Calculated properties

formula & symmetry & system & theory & remark & result \\
\hline
Sc$_{3}$Al & #194 & yttrium incorporated on the scandium sublattice, doped with 5.56% yttrium & DFT (r2SCAN) & - & density of states within about 0.4 eV of the Fermi level 1.235 states/eV per atom \\
ordered Hf$_{0.5}$Zr$_{0.5}$Fe$_{2}$ & #187 & - & DFT (PBEsol) & - & density of states within about 0.4 eV of the Fermi level 0.990 states/eV per atom; spin polarisation near the Fermi level -8.05 %; largest spin moment on one atom 1.681 μB \\
Sr5Sb3O12 & P-1 & - & DFT (PBE) & - & density of states within about 0.4 eV of the Fermi level 0.096 states/eV per atom \\
TaSi$_{3}$C$_{2}$Ge$_{2}$ & #6 & boron incorporated on the carbon sublattice (4-fold site), doped with 12.5% boron & DFT (PBE) & - & density of states within about 0.4 eV of the Fermi level 0.294 states/eV per atom \\
Nb$_{2}$ZrC$_{3}$ & #164 & - & WC & - & density of states within about 0.4 eV of the Fermi level 0.317 states/eV per atom \\
ordered TiSi$_{0.75}$Ge$_{0.25}$ & #69 & antimony incorporated on the germanium sublattice, 1/4 substitution & DFT (PBEsol) & - & density of states within about 0.4 eV of the Fermi level 0.638 states/eV per atom \\
ordered Hf$_{0.5}$Ti$_{0.5}$Si$_{2}$ & #38 & - & rev-vdW-DF2 & - & density of states within about 0.4 eV of the Fermi level 0.266 states/eV per atom \\
TaNb2CN2 & P3m1 & neutral Ta vacancy, 24-atom cell & DFT (r2SCAN) & - & density of states within about 0.4 eV of the Fermi level 0.310 states/eV per atom \\
VMoS$_{2}$Te$_{2}$ & #187 & - & PBE+D3(BJ) & doubtful & density of states within about 0.4 eV of the Fermi level 0.516 states/eV per atom; spin polarisation near the Fermi level -20.81 % \\
NbW$_{3}$S$_{8}$ & #25 & tellurium incorporated on the sulfur sublattice (site 3 of 4), 1/16 substitution & PBE+D3(BJ) & - & density of states within about 0.4 eV of the Fermi level 0.251 states/eV per atom \\
CdZrNi$_{2}$In & #65 & - & DFT (r2SCAN) & - & density of states within about 0.4 eV of the Fermi level 0.582 states/eV per atom \\
ε-Au$_{3}$In & - & neutral vacant gold site (site 1 of 2), 32-site supercell & DFT (r2SCAN) & - & density of states within about 0.4 eV of the Fermi level 0.293 states/eV per atom \\
TiSi & #65 & zirconium incorporated on the titanium sublattice, 1/16 substitution & DFT (r2SCAN) & - & density of states within about 0.4 eV of the Fermi level 0.549 states/eV per atom \\
ZrCuSiAs & #129 & germanium incorporated on the silicon sublattice, (001) biaxial strain ε$_{∥}$ = +2% (ordered-cell indexing), 12.5% Ge & DFT (PBEsol) & - & density of states within about 0.4 eV of the Fermi level 0.193 states/eV per atom \\
PdNiSi & Cm & Cu substituting for Si (next to 4 Ni and 5 Pd), 1 in 9 & DFT (r2SCAN) & - & density of states within about 0.4 eV of the Fermi level 0.449 states/eV per atom \\
AlCu & R-3m & neutral Al vacancy, 32-atom cell & DFT (r2SCAN) & - & density of states within about 0.4 eV of the Fermi level 0.329 states/eV per atom \\